We ran r²SCAN+SOC on the (111) surface of fluorite-type RaF2 (11.0 Å thick film) and found that its surface energy γ is 0.3 J/m^2.